First-principles data

| Crystal | System | Functional | Remark | ¹⁷O C_Q [MHz] | Electric field gradient asymmetry parameter |
|---|---|---|---|---|---|
| amorphous InGaZnO4 | O atom (bonded to 2 In, 1 Ga and 1 Zn; 3.07 Å from the defect) at an O vacancy holding one H (charge +1; as H on metal; the missing O was bonded to 1 Ga and 3 Zn; nearest metals Zn at 1.8 Å, Zn at 1.9 Å, Zn at 2.6 Å, Ga at 3.0 Å and In at 3.4 Å) | r²SCAN | such values missed their lab check; a learned potential made the glass | -1.38 | 0.52 |